Simulation summary

When dissolved La in RuSi (space group Pm-3m) (rich limits set by the pure elements or spontaneous vacancies, ignoring other compounds) is calculated with RPBE on r²SCAN geometries (remark: the same calculation in r2SCAN missed its lab check), the Ru-rich equilibrium activation enthalpy of diffusion via V_Si, with its most stable site as the zero of energy is 1.29 eV and the Q (V_Si mechanism, equilibrium, Si-rich, from the most stable site) is 1.76 eV.